* NiAuIn2 [P4/mmm], at 10 GPa: r2SCAN meta-GGA lowest optical phonon at the zone centre (negative if imaginary) 63.07 cm⁻¹
* IrCu2Ga [P4/mmm]: MACE-MPA-0 (machine-learned potential) lowest optical phonon at the zone centre (negative if imaginary) 107.6 cm⁻¹
* K2CoF2Br2 [C2/m]: MACE-MPA-0 (machine-learned potential) lowest optical phonon at the zone centre (negative if imaginary) -41.08 cm⁻¹
* cinnabar (HgS) [P3221], +0.75% shear strain between [0001] and [1-100]: HSE06+D3 lowest optical phonon at the zone centre (negative if imaginary) 32.56 cm⁻¹